Simulation summary

PBEsol+SOC predicts that Sc2MgIr4In [P4/mmm, #123] has a phonon energy below which half of the resistivity at 77 K lies of 12 meV.